Sn2Ge5Se3Te4 (P1) by r2SCAN meta-GGA => lattice constant a 4.143 Å, lattice constant b 4.537 Å, lattice constant c 21.29 Å